Calculated properties

At the DFT-r2SCAN level, CaBe2AsP (space group P3m1) shows an energy of formation of -0.80 eV per atom. At the r2SCAN+rVV10 level, AuRbTe (space group Pmma) shows an energy of formation of -0.75 eV per atom. At the r2SCAN+rVV10 level, WTa5Te4 (space group C2/m) (non-spin-polarized) shows an energy of formation of -0.26 eV per atom. According to r2SCAN+rVV10, PdCs4IBr (space group I212121) has an energy of formation of -1.06 eV per atom. According to r2SCAN+rVV10, Ni6Se5F (space group Cmm2) has an energy of formation of -0.32 eV per atom. At the r2SCAN+U level, BaFe5O7 (space group P1) shows an energy of formation of -1.76 eV per atom. At the r2SCAN+rVV10 level, BiMoBO6 (space group P21) shows an energy of formation of -2.06 eV per atom. According to r2SCAN+U, TiMnLa2O6 (space group P21/c) has an energy of formation of -3.39 eV per atom. At the DFT-PBE level, silver metaphosphate (AgPO3) (space group P212121) shows an energy of formation of -1.52 eV per atom. According to r2SCAN+rVV10, SbAsF8 (space group P21/m) has an energy of formation of -2.39 eV per atom. According to DFT-r2SCAN, Pb3Sr5 (space group I4/mcm) has an energy of formation of -0.71 eV per atom. At the DFT-PBE level, HgGeB2O6 (space group I212121) shows an energy of formation of -1.69 eV per atom.